r²SCAN+rVV10 predicts that the (210) surface plane of tetragonal MgIn2S4 (magnesium indium sulfide) (space group P4122) has an ionization potential of 6.17 eV.